DFT results

## NbRh3 (P63/mmc)
PET-OMAD-S (machine-learned potential) results
modulus of rigidity (Hill average): 130.6 GPa
Hill Young's modulus EH: 338.4 GPa
single-crystal elastic constant C11: 452.4 GPa
single-crystal elastic constant C12: 198.5 GPa
single-crystal elastic constant C13: 162.5 GPa
single-crystal elastic constant C33: 528.3 GPa

## ZrNiO₃ (R-3)
rigid-ion Morse (force field) results
modulus of rigidity (Hill average): 64.96 GPa
Hill Young's modulus EH: 171.9 GPa
ν_VRH: 0.323
longitudinal wave speed cL in a polycrystal: 6.665 km/s
polycrystalline shear wave velocity: 3.408 km/s
ΘD (elastic): 499.9 K

## PtCo₂Mo (I4/mmm)
EAM (force field) results
remark: doubtful
modulus of rigidity (Hill average): 36.89 GPa
Hill Young's modulus EH: 103.6 GPa
ν_VRH: 0.404
longitudinal wave speed cL in a polycrystal: 4.210 km/s
polycrystalline shear wave velocity: 1.687 km/s
ΘD (elastic): 241.4 K

## AlInS₃ (Pm-3m)
SevenNet-0 (machine-learned potential) results
modulus of rigidity (Hill average): 9.15 GPa
Hill Young's modulus EH: 26.29 GPa
single-crystal elastic constant C11: 104.4 GPa
single-crystal elastic constant C12: 52.85 GPa
single-crystal elastic constant C44: 3.77 GPa
ν_VRH: 0.437

## Ni₄PtCo₃ (P4/mmm)
EAM (force field) results
modulus of rigidity (Hill average): 64.33 GPa
Hill Young's modulus EH: 172.6 GPa
single-crystal elastic constant C11: 289.4 GPa
single-crystal elastic constant C12: 103.7 GPa
single-crystal elastic constant C13: 160.0 GPa
single-crystal elastic constant C33: 209.0 GPa

## PbCaSeO₆ (P312)
r²SCAN results
modulus of rigidity (Hill average): 47.73 GPa
Hill Young's modulus EH: 124.0 GPa
single-crystal elastic constant C11: 227.6 GPa
single-crystal elastic constant C12: 122.0 GPa
single-crystal elastic constant C13: 51.54 GPa

## AlGa₄As₅ (I-4)
GFN1-xTB (tight binding) results
modulus of rigidity (Hill average): 27.28 GPa
Hill Young's modulus EH: 69.49 GPa
ν_VRH: 0.274
calculated Vickers hardness (empirical relation): 4.120 GPa
longitudinal wave speed cL in a polycrystal: 4.271 km/s
polycrystalline shear wave velocity: 2.384 km/s

## lead(II) telluride (PbTe) (Cmcm)
GFN1-xTB (tight binding) results
modulus of rigidity (Hill average): 40.07 GPa
Hill Young's modulus EH: 105.0 GPa
energy relative to the NiAs-type phase: 3.77 meV/atom
ν_VRH: 0.311
longitudinal wave speed cL in a polycrystal: 3.979 km/s
polycrystalline shear wave velocity: 2.085 km/s
lab value: PbTe (Fm-3m): shear modulus = 22.6 GPa, Young's modulus = 56.9 GPa, Poisson's ratio = 0.26; PbTe (NaCl type, Fm-3m): transverse speed of sound = 1600 m/s; PbTe (rock-salt, Fm-3m): longitudinal speed of sound = 2.91 km/s (ultrasonic)